Task: estimate the RPBE result for Al on a Sc site at the Σ3 (112)[11̄0] symmetric tilt grain boundary of L1_2-ordered Al₃Sc (antisite atoms at a planar density of 1 per 1.64 nm²) (remark: not checked against measurements; the cut leaves faces that lie above the crystal's plain ones).
Answer: Rice-Wang change in work of separation per antisite atom, with the antisite atom at its most stable site on either fracture surface (negative = embrittling) -0.75 eV

Q: What does RPBE give for Mo-for-Si substitution at the (211) twin boundary in C11b MoSi₂ (antisite atoms at a planar density of 1 per 0.85 nm²) (remark: not checked against measurements)?
A: The Rice-Wang change in work of separation per antisite atom, with the antisite atom at its most stable site on either fracture surface (negative = embrittling) is 0.26 eV.

Q: What does DFT-r2SCAN give for Al substituting for Ru at the Σ5 (310)[001] symmetric tilt grain boundary in CsCl-type RuAl (one antisite atom per 0.84 nm²) (remark: not checked against measurements)?
A: The Rice-Wang change in work of separation per antisite atom, with the antisite atom at its most stable site on either fracture surface (negative = embrittling) is -1.20 eV, the change in the ideal work of separation per unit area, antisite at its energetically preferred site on either fracture surface is -0.23 J/m^2 and the free-surface segregation energy in RuAl, antisite at its most stable site on either fracture surface, referenced to a bulk substitutional site (negative if bound) is -2.30 eV.

Task: estimate the DFT-r2SCAN result for Co-for-Si substitution at the CSL interface of B20 CoSi(001) and TiN(111) (N-terminated) (interface area per antisite atom 1.15 nm², commensurate at 6:15 surface cells, 0° twist, TiN strains 1.5% / -2.4%) (remark: this method missed its lab check; an idealized interface, with no sites tried inside the TiN; the host has moments that may be an artifact; the interface was relaxed in a higher electronic state).
Answer: ΔW_sep per antisite (Rice–Wang), antisite on the TiN fracture surface, negative if embrittling 1.09 eV and change in the ideal work of separation per unit area, antisite on the TiN fracture surface 0.15 J/m^2

Q: What does DFT-PBEsol give for NiAl(110)/SiO₂(0001) coincidence interface (α-quartz, O-terminated), Ni on Al site (interface area per antisite atom 1.74 nm², commensurate at 15:8 surface cells, 30° twist, SiO₂ strains 2.9% / 0.8%) (remark: the same calculation in r2SCAN missed its lab check; an idealized interface, with no sites tried inside the SiO2; the partner has distorted; the conductor would break within itself first; the fracture surfaces are metastable; the bare oxygen-rich face may have a lower form)?
A: The ΔW_sep per antisite (Rice–Wang), antisite on the NiAl fracture surface, negative if embrittling is -0.39 eV.